Computed values

Crystal; Symmetry; Case; Method; Remark; Result
α-quartz SiO2; P3221; B on Si's site next to P on Si's site, net spin 1 μB at charge -1 and 0 μB at charge -2, in a metastable form at charge -2; HSE06; "one charge is never the lowest (negative U); the pair isn't bound at some charges; such values missed their lab check"; emission FWHM at 0 K for hole capture in charge state -2 0.67 eV
CF3CCHC(CF3)O* → CF3CCHC(CF2)O* + F* on Al/Cu-terminated θ-CuAl2(101); -; -; harmonic transition-state theory on optB88-vdW//rev-vdW-DF2; the same calculation in rev-vdW-DF2 missed its lab check on barriers; "decadic logarithm of the forward rate coefficient in s⁻¹ at 200 °C 11.1; decadic logarithm of the forward rate coefficient in s⁻¹ at 300 °C 11.4; decadic logarithm of the forward rate coefficient in s⁻¹ at 400 °C 11.6; log₁₀(k_−1/s⁻¹), reverse step, per site with θ = 1 for each reacting adsorbate, T = 300 °C -2.1"
decomposition step of surface-bound cyclic C(CH2CH3)(SiH2)CHCHCHCH to cyclic C(CH2CH3)(SiH)CHCHCHCH plus adsorbed H on Co/Si-terminated CoSi2(110); -; -; RPBE//rev-vdW-DF2; no saddle was found on the path; top of the proposed energy profile, referenced to the adsorbed reactant 0.16 eV
bare Ir(111); -; "C atom (in C8H13Pt; bonded to H and 2 C, and to Ir of the surface; one of 2 alike) of the adsorbed product of the step Pt(MeCp)Me3 → Pt(MeCp)Me2* + Me*, coverage 0.98 per nm²"; r2SCAN ΔSCF on r2SCAN+rVV10 geometries; "not checked against measurements; the product may have lower forms"; "core-level C 1s binding-energy shift (relative to C bonded to H, 2 C and Pt in gaseous Pt(MeCp)Me3, C-C 1.43 Å, C-Pt 2.33 Å, after adding the adsorbate-free surface's work function) -0.78 eV; initial-state part of the C 1s shift (relative to C bonded to H, 2 C and Pt in gaseous Pt(MeCp)Me3, C-C 1.43 Å, C-Pt 2.33 Å, after adding the adsorbate-free surface's work function) 1.49 eV; final-state (screening) part of the C 1s shift (relative to C bonded to H, 2 C and Pt in gaseous Pt(MeCp)Me3, C-C 1.43 Å, C-Pt 2.33 Å, after adding the adsorbate-free surface's work function) -2.27 eV"
interstitial H in amorphous In-Hf-Zn-O with an In:Hf:Zn atomic ratio of 3:1:2; -; -; HSE06; "a learned potential made the glass; not checked against measurements; the RPA puts such levels lower in energy"; SD over samples of ε(+1/-1) (most stable site for each charge, hydride only at q = -1) 0.13 eV
diamond cubic Si; Fd-3m; Zn on Si's site next to interstitial Li, charge 0, spin 1/2, about C1 symmetry, nucleus: Zn with 4 Si at 2.31 to 2.50 Å and 1 Li at 2.38 Å, part of the defect, 2.5 Å from the atom with the most spin; DD-PBE0 on HSE06 geometries; "probably depends on the cell's size; the isotropic part lacks core polarization"; "isotropic hyperfine coupling constant of ⁶⁷Zn -7.10 MHz; axial component (A∥ − A_iso)/2 of the ⁶⁷Zn hyperfine tensor 6.07 MHz"
pristine (001) facet of m-HfO2; -; "surface O atom (bonded to 2 Hf; 0.2 Å below the adsorbate-free surface's top heavy atom) beside reacted SiCl4 (split into Cl3Si (on Hf and O) and Cl (on Hf)), coverage 0.95 per nm²"; HSE06 ΔSCF on r2SCAN+rVV10 geometries; "its lab check passed, but had no case like this; the surface is metastable, as it has a lower form; includes a rearrangement of the slab; other products may be lower"; "O 1s BE (vs. E_vac of the adsorbate-free surface, one-point calibration to experiment) 534.98 eV; O 1s BE shift from the substrate signal -1.07 eV"
amorphous Ga-Zn oxide (Ga:Zn = 5:1); -; "Ga atom (bonded to 4 O; 2.81 Å from the defect) at an O vacancy with one H 2.8 Å away (charge -1; as H on metal; the missing O was bonded to 3 Ga; the metals nearest to the vacant site are Ga at 1.5 Å, Ga at 1.6 Å, Ga at 2.3 Å, Ga at 2.9 Å and Ga at 3.1 Å)"; HSE06 on r2SCAN geometries; "such values missed their lab check; a learned potential made the glass; metals trap two of the electrons"; ⁷¹Ga quadrupole coupling constant (C_Q) -20.3 MHz